| compound | space group | case | method | remark | result |
|---|---|---|---|---|---|
| interstitial H near the interface of pseudomorphic Si on Si0.75Ge0.25(001) | - | 6.8 Å into the Si from interface 1, bonded to 2 Si at charge +1, bonded to 1 Si at charge -1 | DFT-HSE06 | one site in one model; its depth differs with its charge | net spin moment (charge state +1) 0.00 μB; length of the H atom's shortest bond, to Si (charge state +1) 1.590 Å; intrinsic atomic orbital (IAO) charge of the H atom (charge state +1) -0.14 e |
| amorphous SiO<sub>2</sub> with 4.1 OH/nm² | - | reaction O-H* + BCl3 → O-BCl2* + HCl (first ligand exchange), 1.45 nm² cell | RPBE//r²SCAN+rVV10 | r2SCAN+rVV10 missed its lab check on barriers; one patch of a glass that a learned potential made | reverse barrier (largest rise from a minimum to a saddle) 0.58 eV |
| interstitial H in amorphous In-W-Zn oxide (In:W:Zn = 3:1:2) | - | 155-atom sample no. 6 | HISS | a learned potential made the glass; the activation energy is too high, to judge by measurements on In-Ga-Zn oxides | long-range migration barrier from the deepest site (charge +1) 1.35 eV |
| 4H-silicon carbide | P6<sub>3</sub>mc | Al–B complex (Al<sub>Si</sub>–B<sub>C</sub>), 4H polytype, charge +1, spin 1/2, on the hexagonal site of Si and the quasi-cubic site of C, about Cs symmetry, nucleus: Si with 4 C at 1.88 to 1.89 Å, 4.74 Å from the atom with the most spin, mean of 2 alike | DFT-HSE06 | this charge is never the stable one; probably depends on the cell's size | net spin on the atom (in its Voronoi cell) 0.007 electrons; net s spin on the atom (in its PAW sphere) -0.001 electrons; net p spin on the atom (in its PAW sphere) 0.004 electrons; net d spin on the atom (in its PAW sphere) 0.005 electrons |
| exchange reaction RuOF<sub>4</sub>(g) + BCl<sub>3</sub>(g) → RuOClF<sub>3</sub>(g) + BCl<sub>2</sub>F(g) | - | - | ωB97M-V//ωB97X-D3(BJ) | - | Eckart tunneling factor at the highest transition state (100 °C) 1; Eckart tunneling factor at the highest transition state (200 °C) 1; Eckart tunneling factor at the highest transition state (300 °C) 1; Eckart tunneling factor at the highest transition state (400 °C) 1 |
| reaction CoCp(CO)2* → Co(CO)2* + (Cp)* on Co/Si-terminated CoSi(100) precovered with 6.4 Cl per nm² | - | 1.56 nm² cell | optB88-vdW//rev-vdW-DF2 | the same calculation in rev-vdW-DF2 missed its lab check on clean surfaces' barriers; the surface itself rearranges; the layer rearranges into a higher form than its reference, and a lower one may exist; any barrier to entering the layer is left out; DFT didn't follow the whole path | energy of the transition state relative to the gas-phase reactant 0.05 eV |
| a single Sb adatom on W(211) | - | - | DFT-PBEsol | the same calculation in r2SCAN+rVV10 missed its lab check on barriers | hopping diffusion barrier in the easiest direction 0.408 eV; hopping diffusion barrier in the second easiest direction 1.443 eV |
| C dangling bond back-bonded to three Si atoms near the interface of SiO<sub>2</sub> on the polar faces of 4H-SiC (model 2) | - | 0.8 Å into the 4H-SiC from interface 2, the C face, (000-1), of 4H-SiC against SiO2, total charge 0, reaction: C• + H2 → C-H + H | r²SCAN+rVV10 | one path at one site in one model; the same calculation in HSE06 missed its lab check | energy of the transition state relative to the neutral dangling bond alone and H2 in the gas 0.79 eV; energy of the final state relative to the neutral dangling bond alone and H2 in the gas 0.66 eV; reaction energy from separated reactants to separated products 0.25 eV |